Computed values

r2SCAN predicts that an O atom (neighbours Ga at 1.81 Å (which has 4 O), Ga at 1.84 Å (4 O), Zn at 1.92 Å (4 O)) in a-InGaZnO4 obtained at a quenching rate of 3 K ps⁻¹ (defect-free, quenched sample 4) (remark: not checked against measurements; a learned potential made the glass) has an initial-state O 1s core-level binding energy shift relative to the O average in the defect-free film of -0.18 eV.